Simulation summary

At the HSE06 level, Ca_Si in 4H-SiC (4H polytype, charge 0, spin 1, on the quasi-cubic site of Si, about Cs symmetry, nucleus: C with 3 Si at 1.81 to 1.82 Å and 1 Ca at 2.23 Å, 3.72 Å from the atom with the most spin) shows an isotropic ¹³C hyperfine coupling a of 7.26 MHz, an axial ¹³C hyperfine coupling b (A∥ = a + 2b) of 7.83 MHz, a net spin on the atom (in its Voronoi cell) of 0.155 electrons, a net s spin on the atom (in its PAW sphere) of 0.005 electrons and a net p spin on the atom (in its PAW sphere) of 0.087 electrons.
At the DD-PBE0 on HSE06 geometries level, Pd_C in diamond (C) (charge +1, spin 1/2, about C3v symmetry, nucleus: C with 4 C at 1.54 to 1.57 Å, 2.55 Å from the atom with the most spin, mean of 6 alike) shows an isotropic ¹³C hyperfine coupling a of 5.96 MHz, an axial ¹³C hyperfine coupling b (A∥ = a + 2b) of 1.30 MHz and a net spin on the atom (in its Voronoi cell) of 0.009 electrons.